First-principles data

Calculations on interfacial diffusion of Bi at the Rh(111)/α-quartz SiO2(0001) coincidence interface with O termination (matched at 13:4 surface cells, rotated by 13.9°, SiO2 strained by -1.5% and -1.5%) with RPBE (remark: the same calculation in r2SCAN missed its lab check; an idealized interface; metastable, as the host can rebuild around the defect; the defect probably lies lower away from the interface; may depend on the cell's width) yield an activation energy difference relative to bulk diffusion, along the easiest direction of -0.66 eV and a ΔQ + E_seg for the direction of lowest activation energy, with ΔQ = Q_gb − Q_bulk of -2.53 eV.
Calculations on migration of germanium in the plane of the coincidence interface between Cu(111) and the Ti-terminated (111) face of TiN (matched at 4:3 surface cells, rotated by 30°, TiN strained by -2.4% and -2.4%) with PBEsol (remark: the same calculation in r2SCAN missed its lab check; an idealized interface; may depend on the cell's width) yield an activation energy difference relative to bulk diffusion, along the easiest direction of -0.34 eV and a ΔQ + E_seg for the direction of lowest activation energy, with ΔQ = Q_gb − Q_bulk of -0.89 eV.
With PBEsol, we obtain for O diffusion along the Σ3 (110) twist grain boundary in bcc Mo (remark: the same calculation in r2SCAN missed its lab check; the path in the bulk is nearly flat, and its top is unsure) an activation energy difference relative to bulk diffusion, along the easiest direction of 0.87 eV and a ΔQ + E_seg for the direction of lowest activation energy, with ΔQ = Q_gb − Q_bulk of -0.54 eV.